Simulation summary

r2SCAN run on CuInO(PO4) (Pnma) finished: 44 component of the elastic stiffness tensor in Voigt notation = 65.3 GPa, 55 component of the elastic stiffness tensor in Voigt notation = 66.3 GPa, 66 component of the elastic stiffness tensor in Voigt notation = 36.5 GPa
r2SCAN run on HfZr4Ru5 (No. 123) finished: 11 component of the elastic stiffness tensor in Voigt notation = 371 GPa, 12 component of the elastic stiffness tensor in Voigt notation = 109 GPa, 13 component of the elastic stiffness tensor in Voigt notation = 108 GPa, 33 component of the elastic stiffness tensor in Voigt notation = 370 GPa, 44 component of the elastic stiffness tensor in Voigt notation = 72.6 GPa, 66 component of the elastic stiffness tensor in Voigt notation = 72.8 GPa
r2SCAN run on ZnMoO4 (No. 13) finished: 11 component of the elastic stiffness tensor in Voigt notation = 235 GPa, 12 component of the elastic stiffness tensor in Voigt notation = 99.7 GPa, 13 component of the elastic stiffness tensor in Voigt notation = 121 GPa, 22 component of the elastic stiffness tensor in Voigt notation = 188 GPa, 23 component of the elastic stiffness tensor in Voigt notation = 111 GPa, 33 component of the elastic stiffness tensor in Voigt notation = 286 GPa
r2SCAN run on LaRhGe (No. 14) finished: 44 component of the elastic stiffness tensor in Voigt notation = 31.9 GPa, 55 component of the elastic stiffness tensor in Voigt notation = 18.1 GPa, 66 component of the elastic stiffness tensor in Voigt notation = 35.2 GPa, 15 component of the elastic stiffness tensor in Voigt notation = -11.1 GPa, 25 component of the elastic stiffness tensor in Voigt notation = 9.5 GPa, 35 component of the elastic stiffness tensor in Voigt notation = 6.2 GPa